| crystal | symmetry | system | method | remark | ballistic Landauer conductance per unit width at μ − EF = -0.2 eV [G₀/nm] | ballistic Landauer conductance per unit width at μ − EF = -0.1 eV [G₀/nm] | ballistic Landauer conductance per unit width at μ − EF = +0.1 eV [G₀/nm] | ballistic Landauer conductance per unit width at μ − EF = +0.2 eV [G₀/nm] |
|---|---|---|---|---|---|---|---|---|
| cubic titanium nitride | Fm-3m, no. 225 | freestanding (100) thin film (t = 0.64 nm), 3 atomic layers, with 5.6 F atoms/nm² adsorbed in an ordered layer on the top face, 300 K, current along [001] | r²SCAN | not checked against measurements | 7.07 | 6.87 | 6.94 | 7.89 |
| tetragonal molybdenum disilicide | I4/mmm, no. 139 | freestanding (110) thin film (t = 1.81 nm), 8 atomic layers, with 5.6 O atoms/nm² adsorbed in an ordered layer on the top face, 300 K, current along [1-10] | r²SCAN | not checked against measurements | 4.52 | 4.21 | 6.64 | 6.72 |